Crystal	Symmetry	System	Functional	Result
S₂SnTa (101̄1)	P6₃/mmc	a half-occupied layer of S termination above Sn and, on the other side, a half-occupied layer of S termination above S and Ta	DFT-r2SCAN	mean surface energy γ 0.92 J m-2; mean tensile surface stress averaged over in-plane directions 0.2 N/m
L21 Au₂InU (100)	-	2 Au termination above UIn and, on the other side, UIn termination above 2 Au	DFT-r2SCAN	mean surface energy γ 1.33 J m-2; mean tensile surface stress averaged over in-plane directions 1.0 N/m
ordered Ge₀.₃₁₂₅Si₀.₆₈₇₅ (100)	Cm	GeSi₃ termination above Ge₂Si₂, GeSi₃ and GeSi₃ and, on the other side, Ge₂Si₂ termination above GeSi₃ and GeSi₃	DFT-r2SCAN	mean surface energy γ 1.39 J m-2; empty surface state depth below EC 0.55 eV; mean tensile surface stress averaged over in-plane directions 1.3 N/m
AgAl₂CuS₄ (103)	I4̄2m	a half-occupied layer of Ag termination above S	DFT-r2SCAN	mean surface energy γ 0.54 J m-2; mean tensile surface stress averaged over in-plane directions 0.6 N/m
Ba₂CaCu₂HgO₆ (001)	P4/mmm	O termination above Ba and, on the other side, Hg termination above O	DFT-r2SCAN	mean surface energy γ 1.06 J m-2; mean tensile surface stress averaged over in-plane directions 1.0 N/m
CsCl-type CdSm (100)	-	Sm termination above Cd and, on the other side, Cd termination above Sm	DFT-r2SCAN	mean surface energy γ 1.11 J m-2; mean tensile surface stress averaged over in-plane directions 1.1 N/m
Hf₃S₆Sc (001)	C2/m	Hf termination above 3 S and, on the other side, 3 S termination above ScHf₂	DFT-r2SCAN	mean surface energy γ 0.82 J m-2; mean tensile surface stress averaged over in-plane directions -0.7 N/m
As₂BaF₁₂ (001)	P1	F termination above F, F and As and, on the other side, F termination above F and F	r²SCAN+rVV10	mean surface energy γ 0.077 J m-2; E_cleav 9.6 meV/Å²; mean tensile surface stress averaged over in-plane directions 0.0 N/m
Nb₆O (110)	C2/m	Nb termination above Nb and Nb and, on the other side, Nb termination above O	DFT-r2SCAN	mean surface energy γ 2.42 J m-2; mean tensile surface stress averaged over in-plane directions 1.9 N/m
AlCu₂InSSe₃ (011̄)	P1	Cu termination above S and, on the other side, Se termination above In	DFT-r2SCAN	mean surface energy γ 0.44 J m-2; mean tensile surface stress averaged over in-plane directions -0.1 N/m
Ce2Sb	I4/mmm	(103) surface, ending in Ce over Sb and, on the other side, ending in Sb over Ce	r²SCAN+rVV10	mean surface energy γ 1.14 J m-2; mean tensile surface stress averaged over in-plane directions 0.8 N/m
Y11In6Ge4	I4/mmm	(101) surface, ending in Y over Ge and, on the other side, ending in YGe over 2 Y	DFT-r2SCAN	mean surface energy γ 1.27 J m-2; mean tensile surface stress averaged over in-plane directions 0.8 N/m
YIr3Ga2	P6/mmm	(10-10) surface, ending in YIr over Ga and, on the other side, ending in Ga over 2 Ir	DFT-r2SCAN	mean surface energy γ 1.90 J m-2; mean tensile surface stress averaged over in-plane directions 0.8 N/m
Ti2MoSn	P4/mmm	(100) surface, ending in MoSn over 2 Ti and, on the other side, ending in 2 Ti over MoSn	DFT-r2SCAN	mean surface energy γ 2.25 J m-2; mean tensile surface stress averaged over in-plane directions 1.6 N/m
As₄BeSn₂Zn (211)	I4̄	Sn termination above As and ZnAs and, on the other side, As termination above Sn	DFT-r2SCAN	mean surface energy γ 0.74 J m-2; mean tensile surface stress averaged over in-plane directions 0.5 N/m
CaCo₂GeSi (101)	I4mm	a half-occupied layer of Ca termination above Co and Ge and, on the other side, a half-occupied layer of Ca termination above Co	DFT-r2SCAN	mean surface energy γ 1.83 J m-2; mean tensile surface stress averaged over in-plane directions 0.8 N/m